DFT results

At the PBE level, ThFeSi in I41md shows a ρ_calc of 8.94 g/cm³, a decomposition energy (negative if stable) of 130 meV/atom, a crystal binding energy relative to isolated atoms of 5.77 eV/atom and a DOS at the Fermi level of 0.92 per eV per atom.

According to PBE, cubic perovskite BaNbO3 in Pm-3m has a ρ_calc of 6.60 g/cm³, a decomposition energy (negative if stable) of -30 meV/atom, a crystal binding energy relative to isolated atoms of 6.49 eV/atom and a DOS at the Fermi level of 0.26 per eV per atom.

At the r2SCAN level, LiNi2Ga4 in P4/mmm shows a formation enthalpy of -0.4 eV/atom.

At the HSE06 level, Ag2ZrSe3 in C2/m shows a calculated min. direct gap of 1.04 eV.

According to r2SCAN, LiCrVF6 in P-31c has a calculated band-gap energy of 1.0 eV.

At the HSE06 level, BaYCuTe3 in Cmcm shows a calculated min. direct gap of 1.52 eV.

According to r2SCAN, SrCo2As2 in I4/mmm has a volume of 18 Å^3/atom.

At the r2SCAN level, EuGeN in P4/nmm shows a formation enthalpy of -0.8 eV/atom.

At the r2SCAN level, Ni4BeSi in P4/mmm shows a volume of 10 Å^3/atom.

At the a learned potential, which relaxed it where DFT didn't level, Ti2MoB6C in R-3m shows a MLIP-relaxed volume of 8.35 Å^3/atom, a formation energy from geometry optimization with a machine learning interatomic potential alone of -0.584 eV/atom and a ML-predicted energy above hull at the ML-relaxed geometry of 172 meV/atom.

According to r2SCAN+rVV10, KOsO3 in Fd-3m has a volume of 14 Å^3/atom.

At the r2SCAN+U+rVV10 level, Ca2MnSbO6 in P21/c shows a volume of 12 Å^3/atom.